Calculated properties

| formula | system | method | d_min(C_ads-Pt_surf) [Å] |
|---|---|---|---|
| CoCp(CO)2 adsorbed on bare Pt(111) | coverage 0.94 per nm², intact | rev-vdW-DF2 | 1.99 |